* InGaZnO4 in the amorphous state, O atom (bonded to 2 In and 2 Zn; to 2 In and 1 Zn without the defect; 2.45 Å from the defect) at an O vacancy holding two H (charge 0; as one H on metal and a hydroxyl; the missing O was bonded to 3 In; nearest metals In at 2.0 Å, In at 2.1 Å, In at 2.3 Å, Zn at 3.0 Å and Zn at 3.2 Å): LAK on r2SCAN geometries (remark: such values missed their lab check; a learned potential made the glass; it may ionize in a larger cell; includes a lasting rearrangement of the glass) quadrupole coupling C_Q of ¹⁷O -2.40 MHz